Simulation summary

Crystal; Symmetry; System; Theory; Remark; Substitutional energy [eV]
SnSi4; C2/c; bismuth on the silicon site (site 2 of 4), 1 in 24; optB88-vdW; doubtful: it includes the strain energy of another functional's geometry; 1.16
Pd2La3Si2N3; I4/mmm; gallium on the silicon site, 1 in 10; HSE06; -; 0.79
SnGeSi6; Amm2; carbon on the germanium site, 1 in 4; r2SCAN; -; 1.94
Ca2AgSi3; Fmmm; Pt substituting for Ag, 1 in 4; PBEsol; -; -1.79
PtPd3Ni4Si8; Pm; Al substituting for Ni (10-fold site), 1 in 8; SevenNet-l3i5 (machine-learned potential); -; 1.37